Calculations on orthorhombic WCoGe (Pnma, No. 62) with r2SCAN yield a crystallographic density D<sub>x</sub> of 13.21 g/cm3, a mean distance to the closest neighbouring atom of 2.396 Å, a unit-cell parameter a of 6.185 Å, a lattice constant b of 3.626 Å, a c of 7.071 Å and an average W-site bond length (11 nearest neighbors) of 2.740 Å.